DFT results

- alpha-alumina, Rh interstitial, charge 0, spin 1/2, about C1 symmetry, nucleus: Al with 6 O at 1.85 to 1.97 Å, 3.99 Å from the atom with the most spin: HSE06 hybrid DFT (remark: the isotropic part lacks core polarization) ²⁷Al Fermi contact coupling A_iso 15.2 MHz, axial part b of the aluminum-27 hyperfine interaction (A∥ = A_iso + 2b) 1.32 MHz
- wurtzite AlN in P63mc, Hf on Al's site next to a vacancy of N, charge -1, spin 1/2, about C1 symmetry, nucleus: Al with 3 N at 1.93 to 1.96 Å, 2.84 Å from the atom with the most spin: r2SCAN on HSE06 geometries (remark: the isotropic part lacks core polarization) ²⁷Al Fermi contact coupling A_iso 194 MHz, axial part b of the aluminum-27 hyperfine interaction (A∥ = A_iso + 2b) 14.9 MHz
- HZO in Pc, Al atom occupying a Hf lattice site next to a Sc atom occupying a Hf lattice site, polar orthorhombic phase, Hf and Zr in alternate (001) planes, charge -1, spin 1/2, about C1 symmetry, nucleus: Al with 6 O at 1.91 to 2.01 Å, part of the defect, 1.91 Å from the atom with the most spin: HSE06 hybrid DFT (remark: this charge is never the stable one; the isotropic part lacks core polarization) ²⁷Al Fermi contact coupling A_iso -29.9 MHz, axial part b of the aluminum-27 hyperfine interaction (A∥ = A_iso + 2b) 1.09 MHz
- monoclinic ZrO2 in P21/c, Al on Zr's site next to Al on Zr's site, charge -1, spin 1/2, about C1 symmetry, nucleus: Al with 6 O at 1.88 to 2.01 Å, part of the defect, 1.92 Å from the atom with the most spin: DD-PBE0 on HSE06 geometries (remark: this charge is never the stable one; the isotropic part lacks core polarization) ²⁷Al Fermi contact coupling A_iso -20.5 MHz, axial part b of the aluminum-27 hyperfine interaction (A∥ = A_iso + 2b) 1.05 MHz
- rutile tin dioxide in P42/mnm, Al atom occupying a Sn lattice site next to an In atom occupying a Sn lattice site, charge -1, spin 1/2, about Cs symmetry, nucleus: Al with 6 O at 1.86 to 2.06 Å, part of the defect, 2.06 Å from the atom with the most spin: PBEsol on HSE06 geometries (remark: the isotropic part lacks core polarization) ²⁷Al Fermi contact coupling A_iso -14.6 MHz, axial part b of the aluminum-27 hyperfine interaction (A∥ = A_iso + 2b) 0.48 MHz
- hafnium silicate in I41/amd, Al atom occupying a Si lattice site next to the H interstitial, charge +1, spin 1/2, about C1 symmetry, nucleus: Al with 4 O at 1.68 to 1.81 Å, part of the defect, 1.81 Å from the atom with the most spin: HSE06 hybrid DFT (remark: the isotropic part lacks core polarization) ²⁷Al Fermi contact coupling A_iso -20.7 MHz, axial part b of the aluminum-27 hyperfine interaction (A∥ = A_iso + 2b) 1.47 MHz